Computed values

compound  symmetry  method  remark  result
Nb₃CuAl₃Si₂  P6̄2m, #189  DFT-r2SCAN  -  average interband contribution to Im(ε) in the 800–2500 nm range 27
LaSc₅Ir₄  P4/mmm, #123  DFT-r2SCAN  -  volume per atom 19.3 Å³/atom
NaAg₂LaCl₆  R3̄, #148  r2SCAN+rVV10  -  effective mass of electrons in the (001) plane 5.7 m0; electron mass parallel to the c-axis 8.3 m0
C₈H₁₂O₂S  P2₁, #4  r2SCAN+rVV10 shifted to the HSE06 gap  -  photon energy hν at the 1 per micron onset of direct absorption 5.65 eV; theoretical optical absorption onset relative to Eg 0.01 eV; photon energy hν at the 10 per micron onset of direct absorption 5.67 eV; direct-transition absorption coefficient α(589 nm) 0.00 per μm; ideal solar cell efficiency for a 0.5 μm thick absorber with direct absorption only 0.0 %
SrVTeO₆  P312, #149  DFT-r2SCAN  -  main component Vzz of the EFG tensor at Sr -2.70 ×10²¹ V/m²; (Vxx − Vyy)/Vzz at the Sr site 0.04; Sr quadrupolar coupling constant CQ (absolute value) 19.9 MHz; highest-frequency Sr NQR line 3.32 MHz; main component Vzz of the EFG tensor at V -9.86 ×10²¹ V/m²; (Vxx − Vyy)/Vzz at the V site 0.21
BaTa₂F₁₂  P1, #1  DFT-r2SCAN  -  bulk modulus B 20 GPa
CaPbVCl₆  P3̄1c, #163  DFT-HSE06  -  maximum magnitude of the atomic-sphere moment μ(V) 2.50 μB
Fe₂CuGa  I4/mmm, #139  DFT-r2SCAN  -  shortest Cu–Ga bond length 2.51 Å; Fe–Fe nearest-neighbor distance 2.51 Å
Ag₂Zn₃  C2/m, #12  DFT-r2SCAN  -  mean Bader atomic volume of silver 17.6 Å³; mean Bader atomic volume of zinc 13.7 Å³
Zr4CoGa12  Im-3m  DFT-r2SCAN  -  real part of the dielectric function at 633 nm -2.1; ε2 at 633 nm 20
Sr3In2Ga2  C2/m  DFT-r2SCAN  -  mean Bader atomic volume of strontium 22.5 Å³; mean Bader atomic volume of indium 45.1 Å³; mean Bader atomic volume of gallium 30.0 Å³
BaPt2Sn  Pmmn  DFT-r2SCAN  metallic, and in good metals electrons carry most of the heat  bulk/shear modulus ratio 2.94; longitudinal wave speed cL 2.98 km s⁻¹; transverse sound velocity 1.44 km s⁻¹; Debye-averaged speed of sound 1.62 km s⁻¹; Debye temperature TD 163 K; lower limit of lattice thermal conductivity 0.37 W/m-K
RbLiSe  P4/nmm  DFT-HSE06  -  theoretical Eg (direct) 3.44 eV; theoretical fundamental gap including spin–orbit effects 3.24 eV; theoretical minimum vertical band gap in the presence of SOC 3.31 eV
SrV(AsO4)2  C2/m  r2SCAN+U  -  main component Vzz of the EFG tensor at Sr -8.80 ×10²¹ V/m²; (Vxx − Vyy)/Vzz at the Sr site 0.37; Sr quadrupolar coupling constant CQ (absolute value) 64.9 MHz; highest-frequency Sr NQR line 10.7 MHz; main component Vzz of the EFG tensor at V -7.19 ×10²¹ V/m²; (Vxx − Vyy)/Vzz at the V site 0.69
Cu2Zn5Ga12  C2/m  DFT-r2SCAN  -  mean Bader effective charge QB of Cu -0.23 e; mean Bader effective charge QB of Zn 0.06 e; mean Bader effective charge QB of Ga 0.01 e
Ca6Mg2N  Fm-3m  DFT-r2SCAN  -  magnetic polarization J 0.040 T; spin polarization ratio at the Fermi level 17 %